DFT results

Calculations on amorphous Al50La37Si13 oxide with r2SCAN meta-GGA (remark: a learned potential made the glass) yield a formation energy per atom of -3.346 eV/atom.
Calculations on a-Si–Sr–O–N (27.9 at.% Si, 11.9 at.% Sr, 45.1 at.% O and 15 at.% N) with r2SCAN meta-GGA (remark: a learned potential made the glass) yield a formation energy per atom of -2.547 eV/atom.
With r2SCAN+D3, we obtain for a-Ge3Te7 (remark: a learned potential made the glass) a formation energy per atom of 0.0593 eV/atom.
Calculations on a-AsSe (atomic ratio As:Se = 48:52) with r2SCAN+D3 (remark: a learned potential made the glass) yield a formation energy per atom of -0.0143 eV/atom.
Calculations on a-Al–Ta–Si–O (15.1 at.% Al, 13.4 at.% Ta, 5 at.% Si and 66.4 at.% O) with r2SCAN meta-GGA (remark: a learned potential made the glass) yield a formation energy per atom of -3.01 eV/atom.
Calculations on a-Si–Al–O–N (23.4 at.% Si, 15.6 at.% Al, 42.7 at.% O and 18.3 at.% N) with r2SCAN meta-GGA (remark: a learned potential made the glass) yield a formation energy per atom of -2.345 eV/atom.
Calculations on a-GeSiTeSe (atomic ratio Ge:Si:Te:Se = 18:9:59.9:13.1) with r2SCAN+D3 (remark: a learned potential made the glass) yield a formation energy per atom of -0.0176 eV/atom.
With r2SCAN+D3, we obtain for a-AsSbS (atomic ratio As:Sb:S = 33:18:49) (remark: a learned potential made the glass) a formation energy per atom of -0.0839 eV/atom.
With r2SCAN+D3, we obtain for a-GaTe (atomic ratio Ga:Te = 15:85) (remark: a learned potential made the glass) a formation energy per atom of -0.0405 eV/atom.
With r2SCAN meta-GGA, we obtain for a-Si–Al–La–O (15.2 at.% Si, 12.2 at.% Al, 9.6 at.% La and 63 at.% O) (remark: a learned potential made the glass) a formation energy per atom of -3.211 eV/atom.
With r2SCAN meta-GGA, we obtain for a-Al–Si–La–O–N (19.3 at.% Al, 14.6 at.% Si, 4.6 at.% La, 54.1 at.% O and 7.4 at.% N) (remark: a learned potential made the glass) a formation energy per atom of -2.875 eV/atom.
With r2SCAN+D3, we obtain for a-GeSiSe (atomic ratio Ge:Si:Se = 22:11:67) (remark: a learned potential made the glass) a formation energy per atom of -0.247 eV/atom.